Calculated properties

According to G0W0 with the Bethe-Salpeter equation (from r2SCAN), BPS₄ in P2₁ has a lowest zero-momentum exciton energy EX (G0W0/BSE) of 3.80 eV and a computed excitonic binding energy entering the optical bandgap of 0.39 eV. According to G0W0 with the Bethe-Salpeter equation (from r2SCAN), orthorhombic perovskite ScAlO₃ has a lowest zero-momentum exciton energy EX (G0W0/BSE) of 6.95 eV and a computed excitonic binding energy entering the optical bandgap of 0.87 eV. According to G0W0 with the Wannier-Mott model (from r2SCAN), ZnBe4Se5 in P21 (remark: with the binding by the Wannier-Mott model) has a lowest zero-momentum exciton energy EX (G0W0/BSE) of 4.84 eV. According to G0W0 with the Bethe-Salpeter equation (from r2SCAN), Ba2CaO3 in P-3m1 has a lowest zero-momentum exciton energy EX (G0W0/BSE) of 3.92 eV and a computed excitonic binding energy entering the optical bandgap of 0.49 eV. At the G0W0 with the Bethe-Salpeter equation (from r2SCAN) level, LiMg3InO5 in Cmcm shows a lowest zero-momentum exciton energy EX (G0W0/BSE) of 5.49 eV and a computed excitonic binding energy entering the optical bandgap of 0.38 eV. According to G0W0 with the Bethe-Salpeter equation (from r2SCAN), LaInTi₂Sb₂O₁₂ in P2/c has a lowest zero-momentum exciton energy EX (G0W0/BSE) of 4.43 eV and a computed excitonic binding energy entering the optical bandgap of 0.62 eV. According to G0W0 with the Bethe-Salpeter equation (from r2SCAN), Mg4CdO5 in C2/m has a lowest zero-momentum exciton energy EX (G0W0/BSE) of 5.45 eV and a computed excitonic binding energy entering the optical bandgap of 0.51 eV. At the G0W0 with the Bethe-Salpeter equation (from r2SCAN) level, KCuO2 in Cmcm shows a lowest zero-momentum exciton energy EX (G0W0/BSE) of 1.57 eV and a computed excitonic binding energy entering the optical bandgap of 2.09 eV. At the G0W0 with the Bethe-Salpeter equation (from r2SCAN) level, BaLaHOF₂ in P4/nmm shows a lowest zero-momentum exciton energy EX (G0W0/BSE) of 4.32 eV and a computed excitonic binding energy entering the optical bandgap of 0.78 eV. According to G0W0 with the Bethe-Salpeter equation (from r2SCAN), AlSi2B4O5N4(OH) in P-1 has a lowest zero-momentum exciton energy EX (G0W0/BSE) of 5.79 eV and a computed excitonic binding energy entering the optical bandgap of 1.23 eV. According to G0W0 with the Bethe-Salpeter equation (from r2SCAN), SmTaO₄ in C2/c (remark: 4f levels left out) has a lowest zero-momentum exciton energy EX (G0W0/BSE) of 5.48 eV and a computed excitonic binding energy entering the optical bandgap of 0.99 eV. At the G0W0 with the Bethe-Salpeter equation (from r2SCAN) level, BeMoO₄ in I4̄ shows a lowest zero-momentum exciton energy EX (G0W0/BSE) of 4.48 eV and a computed excitonic binding energy entering the optical bandgap of 2.85 eV. At the G0W0 with the Bethe-Salpeter equation (from r2SCAN) level, Li₂Mg₅In₂O₉ in Cm shows a lowest zero-momentum exciton energy EX (G0W0/BSE) of 5.50 eV. At the G0W0 with the Bethe-Salpeter equation (from r2SCAN) level, TiV2MoO10 in P21 shows a lowest zero-momentum exciton energy EX (G0W0/BSE) of 2.85 eV and a computed excitonic binding energy entering the optical bandgap of 0.51 eV. At the G0W0 with the Wannier-Mott model (from r2SCAN) level, Al₄Sb₃As in P4̄3m (remark: with the binding by the Wannier-Mott model) shows a lowest zero-momentum exciton energy EX (G0W0/BSE) of 1.82 eV. At the G0W0 with the Bethe-Salpeter equation (from r2SCAN) level, InOCl in Pmmn shows a lowest zero-momentum exciton energy EX (G0W0/BSE) of 4.20 eV and a computed excitonic binding energy entering the optical bandgap of 0.41 eV.